First-principles data

gas-phase reaction Zr(NMe2)4(AsH3) → Zr(NMe2)4 + AsH3
functional: CCSD(T)//PBE0-D3(BJ)
remark: not checked against measurements; a ligand is only loosely held
bond dissociation enthalpy (BDE) at 298 K: 15.4 kJ mol⁻¹

melt-quenched amorphous InGaZnO₄ (quench rate 270 K/ps), O atom (bonded to 3 Ga; 2.75 Å from the defect) at interstitial H (charge +1; as a hydroxyl; nearest metals Zn at 2.6 Å, In at 2.6 Å, In at 2.7 Å, Ga at 3.4 Å and Ga at 3.4 Å)
functional: LAK on r²SCAN geometries
remark: such values missed their lab check; a learned potential made the glass
¹⁷O quadrupole coupling constant (C_Q): 3.80 MHz

amorphous In-Ga-Zn-O (In:Ga:Zn = 2:1:1), O atom (bonded to 2 In, 1 Ga and 1 Zn; to 2 In and 1 Ga without the defect; 3.19 Å from the defect) at interstitial H (charge -1; as a hydroxyl; nearest metals In at 2.4 Å, In at 2.6 Å, Zn at 2.6 Å, In at 2.6 Å and In at 3.3 Å)
functional: HSE06 on r²SCAN geometries
remark: such values missed their lab check; a learned potential made the glass; it may ionize in a larger cell; metals trap two of the electrons, and in HSE06 such forms are almost never as stable as charge +1
¹⁷O quadrupole coupling constant (C_Q): 3.65 MHz

rutile GeO2 (P42/mnm), vacancy of O, charge +2, atom: Ge with 5 O at 1.77 to 1.87 Å, 2.1 Å from the defect
functional: r2SCAN
ground-state partial charge on germanium from Bader analysis: 2.51 e
change in Ge Bader charge relative to the perfect crystal: -0.07 e

zinc-blende GaAs (F4̄3m, no. 216), V_As, spin-polarized, total moment 0 μB at charge state +1 and 1 μB at charge state 0
functional: HSE06
remark: one charge is never the lowest (negative U)
generalised configuration coordinate offset ΔQ between the +1 and 0 charge states: 5.50 amu^½ Å
maximum displacement of any atom between the q = +1 and q = 0 geometries: 0.60 Å

interstitial Cl in amorphous In-Ga-Zn oxide (In:Ga:Zn = 2:3:1), at a site where it rests at charge -1 as a chloride ion, with Cl bonded to In at 2.48 Å, In at 2.70 Å, In at 2.76 Å, Fermi level at the conduction band minimum, against ½Cl2
functional: HSE06
remark: a learned potential made the glass; not checked against measurements; one site in one model
formation energy at charge -1: -0.62 eV

substrate-free film comprising 5 (111) cation planes of the cubic HfO₂ crystal (P4̄3m), at -4.5% biaxial strain, bare, held to its symmetry
functional: r²SCAN+rVV10
remark: not checked against measurements; keeps its phase only while its symmetry is held
cation-plane spacing d(1–2), numbered inwards from the face at the positive end of the polarisation: 3.072 Å
cation-plane spacing d(2–3), numbered inwards from the face at the positive end of the polarisation: 3.143 Å
cation-plane spacing d(3–4), numbered inwards from the face at the positive end of the polarisation: 3.144 Å
cation-plane spacing d(4–5), numbered inwards from the face at the positive end of the polarisation: 3.136 Å

TiN(111)/o-Hf₀.₅Zr₀.₅O₂/TiN(111) heterostructure with extra O at an areal density of 5.6 nm⁻², O atom (bonded to 2 Zr at 2.13 to 2.16 Å and 2 Hf at 2.17 to 2.22 Å; 2.9 Å from the defect's centre; 4.3 Å into the orthorhombic Hf0.5Zr0.5O2 from the electrode's outer plane that the polarization points towards) at C on O's site (1.4 Å outside the electrode's outer plane that the polarization points towards) in a stack
functional: LAK ΔSCF on r²SCAN geometries
remark: atoms' shifts narrowly missed their lab check; one small model of the interface; the oxide has a head-to-head domain wall; the oxide's binding energies are probably too high
O 1s core-level binding energy referenced to EF and calibrated against one experimental peak: 531.59 eV

beta-Ga2O3 (C2/m), interstitial F
functional: r²SCAN with HSE06 band edges
remark: a lower state may be missing; the guest may have taken a host atom's site; a charge may not be stable; an unsure finite-size correction; the carriers may be the host's own; the host's gap may be too narrow; the carriers probably lie mostly on the host's atoms
(2+/3+) defect level above the top of the valence band: 0.27 eV
(2+/3+) defect level below the bottom of the conduction band: 3.93 eV

isolated neutral B–S atom pair, screened-to-unscreened ratio of the internuclear potential, for the lowest state found
functional: scalar-relativistic r²SCAN
remark: not checked against measurements
ratio of the interatomic potential to the unscreened nuclear Coulomb repulsion at 0.07 Å: 0.630
ratio of the interatomic potential to the unscreened nuclear Coulomb repulsion at 0.1 Å: 0.534
ratio of the interatomic potential to the unscreened nuclear Coulomb repulsion at 0.125 Å: 0.470
ratio of the interatomic potential to the unscreened nuclear Coulomb repulsion at 0.15 Å: 0.418
ratio of the interatomic potential to the unscreened nuclear Coulomb repulsion at 0.2 Å: 0.340
ratio of the interatomic potential to the unscreened nuclear Coulomb repulsion at 0.25 Å: 0.280

gas-phase reaction BeCl2 → BeCl + Cl
functional: CCSD(T)//PBE0-D3(BJ)
remark: not checked against measurements
bond dissociation enthalpy (BDE) at 298 K: 536.6 kJ mol⁻¹

amorphous In-Ga-O with In:Ga = 3:1, O atom (neighbours Ga at 1.86 Å (which has 4 O), Ga at 1.92 Å (5 O), In at 2.14 Å (6 O)), quenched, defect-free, sample ID 2, 1 eV broadening applied, energy calibrant: measured ZnO peak
functional: LAK with a full core hole on r²SCAN geometries
remark: not checked against measurements; a learned potential made the glass
O K-edge absorption cross section at the 1st of 5 peaks: 0.99 Mb
σ_peak (O K-edge, 2nd of 5 peaks): 0.77 Mb
O K-edge NEXAFS cross section at the 3rd of 5 maxima: 0.63 Mb
absolute height of the 4th of 5 oxygen K-edge XAS peaks: 0.61 Mb
absolute height of the 5th of 5 oxygen K-edge XAS peaks: 0.43 Mb